{"compound": "Rb3GaO3", "space_group": "C2/m", "method": "r²SCAN", "effective mass m_n* for electrons 10° away from [101] [m0]": 0.37, "b-axis electron effective mass [m0]": 0.38, "effective mass m_n* for electrons 5° away from [10−1] [m0]": 0.45}
{"compound": "Sc2Co12P7", "space_group": "P-6", "method": "r²SCAN", "maximum ρλ over the transport axes [×10⁻¹⁶ Ω m²]": 77.9, "current spin polarisation P [%]": 35}
{"compound": "MgPdSn", "space_group": "P-62m", "method": "r²SCAN", "zz component of the Mg electric-field-gradient tensor in its principal axis system [×10²¹ V/m²]": -0.49, "η_Q(Mg)": 0.31, "magnitude of the Mg quadrupole coupling constant [MHz]": 2.34, "highest pure quadrupole resonance frequency of magnesium [MHz]": 0.688, "zz component of the Sn electric-field-gradient tensor in its principal axis system [×10²¹ V/m²]": 14.0, "η_Q(Sn)": 0.43}
{"compound": "GdTa3O9", "space_group": "P-1", "method": "r²SCAN", "E_hull [meV per atom]": 25, "E_coh [eV atom⁻¹]": 7.38, "density [g/cm^3]": 8.03, "formation energy with SOC [eV atom⁻¹]": -3.265}